r2SCAN meta-GGA gives LiNiCoO4 (space group Imma) a bulk modulus of 167 GPa. r2SCAN meta-GGA gives SmGa2 (space group P6/mmm) a bulk modulus of 80 GPa.